{"formula": "Y4Ni3RuGa", "sg": "Cm", "xc": "HSE06 hybrid DFT", "remark": "doubtful: it includes the strain energy of another functional's geometry", "enthalpy of mixing ΔH_mix from the C2/m end members Y4Ni4Ga and Y4Ru4Ga [meV/atom]": -17.91}